Computed values

- orthorhombic La2Au3Ga (space group Pmm2, no. 25): r2SCAN permittivity at 633 nm (ε1) -6.6, permittivity at 633 nm (ε2) 12
- orthorhombic YMg2Zn4 (space group Immm, no. 71): r2SCAN permittivity at 633 nm (ε1) -13, permittivity at 633 nm (ε2) 18
- tetragonal CuAu6Sn (space group P4/mmm, no. 123): r2SCAN permittivity at 633 nm (ε1) -10, permittivity at 633 nm (ε2) 13
- tetragonal Rh2CoGa (space group P4/mmm, no. 123): r2SCAN permittivity at 633 nm (ε1) -0.71, permittivity at 633 nm (ε2) 22
- hexagonal CaMn6P4 (space group P-6m2, no. 187): r2SCAN permittivity at 633 nm (ε1) 4.5, permittivity at 633 nm (ε2) 17
- tetragonal Ca3ScIn12 (space group P4/mmm, no. 123): r2SCAN permittivity at 633 nm (ε1) -26, permittivity at 633 nm (ε2) 19
- LaIr2Al3 (space group P6/mmm): r2SCAN permittivity at 633 nm (ε1) -4.4, permittivity at 633 nm (ε2) 11
- orthorhombic Sc2Ni2Si (space group Immm, no. 71): r2SCAN permittivity at 633 nm (ε1) -0.90, permittivity at 633 nm (ε2) 17
- Ta3Nb3Ru2 (space group Immm): r2SCAN permittivity at 633 nm (ε1) -2.4, permittivity at 633 nm (ε2) 25
- hexagonal BaMg5 (space group P6/mmm, no. 191): r2SCAN permittivity at 633 nm (ε1) -17, permittivity at 633 nm (ε2) 18
- orthorhombic Ni2AuSn (space group Pmmn, no. 59): r2SCAN permittivity at 633 nm (ε1) 0.03, permittivity at 633 nm (ε2) 11
- tetragonal Sc3Te (space group P4/mmm, no. 123): r2SCAN permittivity at 633 nm (ε1) 3.2, permittivity at 633 nm (ε2) 11
- PtCuAu2 (space group R3m): r2SCAN permittivity at 633 nm (ε1) -11, permittivity at 633 nm (ε2) 14
- orthorhombic Ca6In5Ga (space group Cmmm, no. 65): r2SCAN permittivity at 633 nm (ε1) -11, permittivity at 633 nm (ε2) 11
- ZrPdP (space group P-62m): r2SCAN permittivity at 633 nm (ε1) 6.7, permittivity at 633 nm (ε2) 16
- monoclinic Sr3Rh2Sb4 (space group C2/m, no. 12): r²SCAN+rVV10 permittivity at 633 nm (ε1) -0.08, permittivity at 633 nm (ε2) 13
- MnPdZnGa (space group F-43m): r2SCAN permittivity at 633 nm (ε1) -3.9, permittivity at 633 nm (ε2) 9.8
- orthorhombic AcNiZn2 (space group Cmcm, no. 63): r2SCAN permittivity at 633 nm (ε1) -4.9, permittivity at 633 nm (ε2) 21
- tetragonal Mg3Rh4Sn (space group P4/mmm, no. 123): r2SCAN permittivity at 633 nm (ε1) -3.4, permittivity at 633 nm (ε2) 17
- hexagonal CaMg3Rh2 (space group P6/mmm, no. 191): r2SCAN permittivity at 633 nm (ε1) -3.4, permittivity at 633 nm (ε2) 12
- hexagonal Sc3Pd5Zn (space group P6_3/mcm, no. 193): r2SCAN permittivity at 633 nm (ε1) 0.35, permittivity at 633 nm (ε2) 11
- rhombohedral CaMg2Cu9 (space group R-3m, no. 166): r2SCAN permittivity at 633 nm (ε1) -13, permittivity at 633 nm (ε2) 8.5
- Zr4ZnGeC2 (space group P-6m2): r2SCAN permittivity at 633 nm (ε1) -0.01, permittivity at 633 nm (ε2) 18
- SrPdCuSb2 (space group P4/nmm): r2SCAN permittivity at 633 nm (ε1) -4.9, permittivity at 633 nm (ε2) 7.1